Simulation summary

| crystal | space group | system | functional | computed bandgap [eV] |
|---|---|---|---|---|
| Cu3AuS2 | R32, #155 | +3% uniaxial strain along [0001] | DFT (PBEsol) | 1.00 |